{"formula": "interfacial Au at coincident Ru(0001)/low-quartz SiO2(0001) (O-terminated)", "case": "one solute atom per 0.82 nm², matched at 13:4 surface cells, rotated by 13.9°, SiO2 strained by -0.9% and -0.9%", "xc": "r²SCAN", "remark": "not checked against measurements; an idealized interface, with no sites tried inside the SiO2; the fracture surfaces are metastable; the bare oxygen-rich face may have a lower form", "free-surface segregation energy of a substitutional solute in ruthenium, segregated to the Ru fracture surface (negative if bound) [eV]": -1.75}